SnGe3Se4 [Cmmm] by PET-OMAD-S (machine-learned potential) => K0 54 GPa
L12 Pt3Ni [Pm-3m] by PBEsol => K0 271 GPa
AlGaP2 [P3m1] by PBEsol => K0 86 GPa
tetragonal intermetallic Fe2Co3Au3 [P4mm, tetragonal] by EAM (force field) (remark: doubtful: it relaxed to a cell whose proportions differ from the given one's by over 8%) => K0 172 GPa
monoclinic Sn4S5Se3 [Cm, monoclinic] by SevenNet-0 (machine-learned potential) => K0 29 GPa
wurtzite InP [P6_3mc, hexagonal] by LDA => K0 70 GPa [measured: InP (F-43m): bulk modulus = 72.9 GPa]
trigonal AlIn2P2As [P3m1, trigonal] by PBE+D4 => K0 68 GPa
tetragonal AuMnSb (gold manganese antimonide) [I-4m2, tetragonal] by SevenNet-0 (machine-learned potential) (remark: doubtful) => K0 77 GPa
B2 AlNi by PBE => K0 161 GPa [measured: bulk modulus = 166 GPa]
orthorhombic Al2SnO5 (aluminum tin oxide) [Pnma, orthorhombic] by SevenNet-l3i5 (machine-learned potential) => K0 126 GPa
orthorhombic intermetallic SrCa [Pmma, orthorhombic] by r2SCAN => K0 14 GPa
hexagonal VTaC2 (vanadium tantalum carbide) [P-6, hexagonal] by PET-MAD-S 1.6 (machine-learned potential) => K0 242 GPa
monoclinic Cs2InCuO2 (cesium indium copper oxide) [C2/m, monoclinic] by PBEsol => K0 13 GPa
Sn2TeS [P4/mmm] by rev-vdW-DF2 => K0 44 GPa
trigonal Cd6S3Se2Te [P3m1, trigonal] by Stillinger-Weber (force field) => K0 55 GPa
Ag4CuNiSn2 [Pm] by PET-OMat-S (machine-learned potential) => K0 82 GPa